Simulation summary

wurtzite ZnO(0001) film sandwiched between two Ni(111) electrodes under short-circuit boundary conditions, 8 cation planes thick, fcc Ni strained to fit the film, abrupt single-domain model, at the interface that the polarization points away from by r2SCAN+rVV10 (remark: not checked against measurements) => areal density of contacts from the film's O to the electrode's Ni 11.1 per nm², shortest length of contacts from the film's O to the electrode's Ni 1.99 Å, mean length of contacts from the film's O to the electrode's Ni 2.04 Å, areal density of contacts from the film's Zn to the electrode's Ni 13.9 per nm², shortest length of contacts from the film's Zn to the electrode's Ni 2.70 Å, mean length of contacts from the film's Zn to the electrode's Ni 2.80 Å
ferroelectric orthorhombic (Pca2_1) Hf0.5Zr0.5O2(001) sandwiched between short-circuited Ni(001) electrodes, 4 cation planes thick, ordered alloy, fcc Ni strained to fit the film, abrupt single-domain model, polarization counted from cubic fluorite, at the interface that the polarization points away from by r2SCAN+rVV10 (remark: not checked against measurements) => areal density of contacts from the film's O to the electrode's Ni 15.1 per nm², shortest length of contacts from the film's O to the electrode's Ni 1.87 Å, mean length of contacts from the film's O to the electrode's Ni 1.96 Å, areal density of contacts from the film's Hf to the electrode's Ni 9.5 per nm², shortest length of contacts from the film's Hf to the electrode's Ni 2.76 Å, mean length of contacts from the film's Hf to the electrode's Ni 3.16 Å